CsAgBr2 in Cmcm was studied in DD-r2SCANH with spin-orbit coupling, where its excess of the least direct gap over the band gap by DD-r2SCANH equals 0.39 eV.